## monoclinic HfSn2S4Se2 (C2/m, monoclinic), freestanding sheet, 3 layers
HSE06+D3(BJ) results
theoretical band gap: 1.26 eV

## tetragonal YScRh2Te2 (P-4m2, tetragonal)
mBEEF results
theoretical band gap: 0.51 eV